Computed values

DFT-PBEsol run on CdMn2NAs [Cmcm, orthorhombic] finished: density of states within about 0.2 eV of the Fermi energy = 0.503 states/eV per atom, max. atomic spin moment ms = 1.637 μB
optB88-vdW run on antiperovskite Ti3AlC finished: density of states within about 0.2 eV of the Fermi energy = 0.618 states/eV per atom
DFT-HSE06 run on Ba4PC [P2/m] finished: density of states within about 0.2 eV of the Fermi energy = 0.485 states/eV per atom
optB88-vdW run on Fe5Ga [Cmmm, orthorhombic] finished: density of states within about 0.2 eV of the Fermi energy = 0.950 states/eV per atom, spin polarization P close to the Fermi level = -13.38 %, max. atomic spin moment ms = 2.225 μB
MS-B86bl run on CoGe [Pnma] finished: density of states within about 0.2 eV of the Fermi energy = 0.762 states/eV per atom
DFT-PBEsol run on Ta3Mo [Immm, orthorhombic], on the lattice of Zr3Mo finished: density of states within about 0.2 eV of the Fermi energy = 1.067 states/eV per atom, Fermi-surface average of vF = 4.003 10⁵ m/s
DFT-PBEsol run on CdRhF6 [R-3] finished: density of states within about 0.2 eV of the Fermi energy = 0.844 states/eV per atom, spin polarization P close to the Fermi level = -97.01 %, max. atomic spin moment ms = 0.580 μB
rVV10 run on 1T-VS2 [P-3m1], +3.38% shear strain between [11-20] and [0001] finished: density of states within about 0.2 eV of the Fermi energy = 0.572 states/eV per atom, Fermi-surface average of vF = 3.070 10⁵ m/s, spin polarization P close to the Fermi level = 3.64 %, max. atomic spin moment ms = 0.565 μB, strain energy per atom = 0.944 meV atom⁻¹, τ_shear = 0.506 GPa
SCAN run on Sc2AuIn [P4/mmm, tetragonal], at 1 GPa finished: density of states within about 0.2 eV of the Fermi energy = 0.607 states/eV per atom
SG4 run on InGa2Te2 [R3m, rhombohedral] finished: density of states within about 0.2 eV of the Fermi energy = 0.310 states/eV per atom
DFT-HSE06 run on GaBNSb [P3m1, trigonal] finished: density of states within about 0.2 eV of the Fermi energy = 0.091 states/eV per atom
r²SCAN+D3(BJ) run on VO2At [Cmcm, orthorhombic], on the lattice of TaO2At finished: density of states within about 0.2 eV of the Fermi energy = 0.335 states/eV per atom